{"formula": "La2SbS5", "sg": "Pbam, No. 55", "xc": "r2SCAN", "V/N [A^3/atom]": 23.0}
{"formula": "Tl2Cd5Se8", "sg": "I-4m2, No. 119", "case": "(100) surface plane", "xc": "r2SCAN+rVV10", "surface energy per unit area [J m-2]": 0.42}
{"formula": "zircon ScVO4", "xc": "r2SCAN", "lattice thermal conductivity along the most conductive direction at 300 K (r2SCAN) [W/m-K]": 3.96}
{"formula": "Ag2BeSnTe4", "sg": "I-4, No. 82", "xc": "r2SCAN", "calculated density [g/cm^3]": 5.84, "formation energy ΔEcp relative to the most competing phases [meV per atom]": -4, "E_coh per atom [eV atom⁻¹]": 2.98}